Computed values

DFT-r2SCAN run on AuNi₂PtSc₄ (R3̄m) finished: computed E_g = 0.0 eV